r²SCAN on r²SCAN+rVV10 geometries run on clean AlN(10-10), Cl atom (bonded to Al of the surface) of reacted SiMe3Cl (split into C3H9Si (on Al and N) and Cl (on Al)), surface coverage 1.08 nm⁻² (remark: other products may be lower) finished: Bader charge of Cl (ground state) = -0.83 e, Bader charge of Cl (with the core hole, counting its charge) = -0.02 e, adsorbate's gain of Bader electrons with the core hole (which overstates the charge transfer) = 0.15
r²SCAN on r²SCAN+rVV10 geometries run on bare Al(111), Cl atom (bonded to Al, and to Al of the surface; one of 2 alike) of intact adsorbed AlCl3, coverage 0.91 per nm² finished: Bader charge of Cl (ground state) = -0.87 e, Bader charge of Cl (with the core hole, counting its charge) = -0.15 e, adsorbate's gain of Bader electrons with the core hole (which overstates the charge transfer) = 0.58
r²SCAN on r²SCAN+rVV10 geometries run on pristine Mo(110), Cl atom (bonded to 3 Mo of the surface; one of 2 alike) of the adsorbed product of the step WCl4* → WCl3* + Cl* (earlier: WCl5 dissociates at its bond to Cl), surface coverage 0.89 nm⁻² (remark: the product may have lower forms) finished: Bader charge of Cl (ground state) = -0.65 e, Bader charge of Cl (with the core hole, counting its charge) = -0.11 e, adsorbate's gain of Bader electrons with the core hole (which overstates the charge transfer) = 0.54, range of the initial-state Cl 2p3/2 shifts over the like atoms (highest less lowest) = 0.13 eV
r²SCAN on r²SCAN+rVV10 geometries run on pristine Rh(111), Cl atom (bonded to Si) of intact adsorbed SiCl4, surface coverage 1.01 nm⁻² (remark: at best metastable, as a reacted form is lower; a charge-transfer final state, so the main line may lie higher) finished: Bader charge of Cl (with the core hole, counting its charge) = -0.11 e, adsorbate's gain of Bader electrons with the core hole (which overstates the charge transfer) = 0.70